{"formula": "YPtAs", "sg": "F-43m", "xc": "HSE06 with spin-orbit coupling", "E_g (HSE06+SOC) [eV]": 0.25, "E_inv (HSE06, negative for inverted bands) [eV]": -1.14}
{"formula": "AlBiPo", "sg": "R-3m, #166", "xc": "HSE06 with spin-orbit coupling", "E_g (HSE06+SOC) [eV]": 0.00, "HSE06 topologically non-trivial gap [eV]": 0.00}